Simulation summary

Calculations on OsO4 (C2/c) with vdW-DF-cx yield an a-axis lattice constant of 9.718 Å, a unit-cell edge length b of 4.636 Å, a cell parameter along the c axis of 8.886 Å and an angle between the a and c axes of 116.75 degrees.